Calculated properties

## Mo2Ir5Pt (Amm2), neutral iridium vacancy (site 2 of 3), periodic cell with 32 atoms
r²SCAN results
average DOS within approximately ±0.4 eV of the Fermi level: 0.707 states/eV per atom

## L12 Fe3Pt, iron-site tin, substitution level 1/24
HISS results
remark: doubtful: the cell isn't fully relaxed
average DOS within approximately ±0.4 eV of the Fermi level: 0.307 states/eV per atom
near-E_F spin polarization: -25.89 %
net spin magnetisation per cell: 75.46 μB
largest local magnetic moment (spin contribution): 3.412 μB

## RhPt3 (I4/mmm), rhodium-site iron, substitution level 1/8
HSE results
average DOS within approximately ±0.4 eV of the Fermi level: 0.573 states/eV per atom
near-E_F spin polarization: -41.82 %
net spin magnetisation per cell: 26.56 μB
largest local magnetic moment (spin contribution): 3.764 μB

## Zr10Ta2AsN11 (P1)
r²SCAN+SOC results
average DOS within approximately ±0.4 eV of the Fermi level: 0.324 states/eV per atom

## Ba3Ag2 (R-3), barium-site cesium (14-fold site), substitution level 1/18
HSE results
average DOS within approximately ±0.4 eV of the Fermi level: 0.838 states/eV per atom

## CaPd6In6 (Immm), palladium-site gold (site 2 of 2), with 8.33% gold
HSE results
average DOS within approximately ±0.4 eV of the Fermi level: 0.386 states/eV per atom

## FeCo2Ni4 (Cm)
r²SCAN results
average DOS within approximately ±0.4 eV of the Fermi level: 0.942 states/eV per atom
near-E_F spin polarization: -70.63 %
largest local magnetic moment (spin contribution): 2.868 μB

## La2AgF8 (C2/m), lanthanum-site barium, substitution level 1/6
r²SCAN results
average DOS within approximately ±0.4 eV of the Fermi level: 0.215 states/eV per atom

## LuCu2O4 (I41/a), neutral O vacancy, 28-atom cell
GGA-PBEsol results
average DOS within approximately ±0.4 eV of the Fermi level: 0.393 states/eV per atom
near-E_F spin polarization: 18.31 %
net spin magnetisation per cell: 3.084 μB
largest local magnetic moment (spin contribution): 0.321 μB

## Mg2ScZn (I4/mmm)
GGA-PBEsol results
average DOS within approximately ±0.4 eV of the Fermi level: 0.518 states/eV per atom

## PdCuZn2 (P4/mmm)
r²SCAN+D3(BJ)-ATM results
average DOS within approximately ±0.4 eV of the Fermi level: 0.309 states/eV per atom

## ZrTe (P-6m2), tellurium-site phosphorus, substitution level 1/18
rMS-RPBEl results
average DOS within approximately ±0.4 eV of the Fermi level: 0.321 states/eV per atom

## BaCaCuAl (R3m), neutral aluminum vacancy, periodic cell with 28 atoms
GGA-PBEsol results
average DOS within approximately ±0.4 eV of the Fermi level: 0.912 states/eV per atom

## MoCo4Pt (F-43m), molybdenum-site iron, substitution level 1/4
GGA-PBEsol results
average DOS within approximately ±0.4 eV of the Fermi level: 1.435 states/eV per atom
near-E_F spin polarization: -47.25 %
net spin magnetisation per cell: 23.31 μB
largest local magnetic moment (spin contribution): 2.958 μB

## Hf4S3Se3Te2 (Cm), selenium-site phosphorus (site 2 of 3), substitution level 1/6
HSE06+D3(BJ) results
average DOS within approximately ±0.4 eV of the Fermi level: 0.111 states/eV per atom

## YAu4Sn (P4/mmm), neutral yttrium vacancy, periodic cell with 24 atoms
r²SCAN results
average DOS within approximately ±0.4 eV of the Fermi level: 0.345 states/eV per atom